Simulation summary

[r2SCAN+D3(BJ)] arsenic dioxide in Im3̄m: DOS near E_F (about ±0.4 eV) = 0.449 states/eV per atom
[DFT-LDA] Pt₂Mo₅Ti in P4̄m2 (remark: doubtful: it includes the strain energy of another functional's geometry): enthalpy of formation = -0.24 eV/atom
[GGA-PBEsol] OsSc₂In₃ in P4/mmm: enthalpy of formation = -0.30 eV/atom
[SOGGA] ZnCaCl₄ in I4₁/a: mean atomic volume = 22.5 A^3/atom
[HSE] PbHfO3 in R3m: a = 5.831 angstrom, unit cell dimension c = 7.244 angstrom, density ρ = 10.13 g/cm^3, average nearest-neighbor distance = 2.104 angstrom, shortest Pb nearest-neighbour distance = 2.433 angstrom, largest Pb–ligand distance in the first coordination shell = 2.433 angstrom
[r2SCAN+rVV10] ScGeSbS₄ in R3m (remark: without LO-TO splitting): maximum zone-center phonon frequency (no LO-TO splitting) = 346 cm^-1
[HSE] KRb₃I₈ in Cm (remark: doubtful): harmonic average of the effective mass of holes over crystal directions = 0.235 mₑ
[BLYP] La2Ru3Co in R-3m: DOS near E_F (about ±0.2 eV) = 1.106 states/eV per atom, spin polarisation near the Fermi level = -38.39 %, maximum local spin moment = 0.914 μB
[GGA-PBEsol] KCsS in R3̄m (remark: without LO-TO splitting): maximum zone-center phonon frequency (no LO-TO splitting) = 179 cm^-1
[DFT-LDA] Al₃InPAs₃ in Pmm2: theoretical E_gap = 1.14 eV
[PBEsol+SOC] anti-ThCr2Si2-type BiGd₂O₂, biaxial ε_∥ = +2%, (001) plane: DOS near E_F (about ±0.2 eV) = 0.163 states/eV per atom, maximum local spin moment = 6.724 μB, maximum on-site orbital magnetic moment (absolute value) = 0.033 μB
[HSE] ScPdCuZn in F-43m: C44 = 46.23 GPa, Poisson's ratio (Voigt–Reuss–Hill average) = 0.375, polycrystalline P-wave velocity = 4.501 km/s, transverse elastic wave velocity in the polycrystal = 2.015 km/s, Debye temperature Θ_D from the average sound velocity = 270.8 K
[r²SCAN] NaICl₂ in C2/c, biaxial ε_∥ = -1%, (001) plane: lowest optical phonon frequency at Γ (imaginary shown as negative) = 29.32 cm^-1
[r²SCAN] Mg2YIr2 in I4/mmm: lowest optical phonon frequency at Γ (imaginary shown as negative) = 67.25 cm^-1
[HSE] strontium thiogallate in I422: theoretical E_gap = 3.87 eV; vs observed: SrGa2S4 (orthorhombic, Fddd): band gap = 4.4 eV
[r²SCAN] Hf2N2Se in P63/mmc, +0.75% biaxial strain in the (0001) plane: E(ε) − E(0) = 1.857 meV atom⁻¹, mean biaxial stress (tension positive) = 2.624 GPa
[PET-MAD-S 1.6 (machine-learned potential)] GaIn₄As₄Sb in R3m (remark: without LO-TO splitting): maximum zone-center phonon frequency (no LO-TO splitting) = 250 cm^-1
[HSE06+D3(BJ)] Bi₃S₃Te₂ in I4/mmm: theoretical E_gap = 0.00 eV
[GGA-PBEsol] YNa₂Ba in P4/mmm: mean atomic volume = 38.1 A^3/atom
[r²SCAN] ZnLi3 in Pm-3m: DOS near E_F (about ±0.2 eV) = 0.379 states/eV per atom, average band velocity magnitude at E_F = 8.328 10⁵ m/s
[GGA-PBEsol] In₂Sc₂C in R3̄m: mean atomic volume = 19.6 A^3/atom
[DFT-LDA] GaIn₂Ag₃O₆ in C2/m: mixing enthalpy with respect to R3̄m AgInO₂ and R3̄m AgGaO₂ = 11.24 meV atom⁻¹
[HSE] infinite-layer NiLaO₂, biaxial ε_∥ = -2%, (100) plane: DOS near E_F (about ±0.2 eV) = 0.060 states/eV per atom, spin polarisation near the Fermi level = 67.49 %, maximum local spin moment = 1.000 μB
[r²SCAN] Y2ScPt6Pd3 in C2/m, +1.5% biaxial strain in the (010) plane, other dimensions held: lowest optical phonon frequency at Γ (imaginary shown as negative) = 62.91 cm^-1